Simulation summary

* CdPbTe$_2$ (space group R$\bar{3}$m), uniaxial strain ∥ [0001]: +2.4%: r2SCAN volume 31.6 Å^3/atom
* η2-AlCu (space group C2/m), started as P-1: PBEsol shortest interatomic distance involving Cu 2.377 Å
* ZnHgMgTe$_3$ (space group P3m1): PBE+D3 (remark: without LO-TO splitting) top zone-centre optical mode 269 cm-1
* Zn$_3$Cs$_2$N$_2$Se (space group P6/mmm), under 3 GPa: HSE06@PBE calculated electronic band gap 1.29 eV
* BiSbO$_3$ (space group R$\bar{3}$): GW (G0W0@PBE) calculated electronic band gap 2.86 eV
* Zr$_5$AsPTe$_4$ (space group R3m), +1% (0001) biaxial strain: optB88-vdW D(E) averaged from about 0.4 eV below to about 0.4 eV above E$_F$ 0.352 states/eV per atom
* Al$_2$InN$_3$ (space group Cm), -1.6% (100) biaxial strain: PBE volume 12.0 Å^3/atom
* MgSn2O3, sheet, +1% uniaxial strain along a shortest lattice vector: HSE06@PBE electron affinity 2.37 eV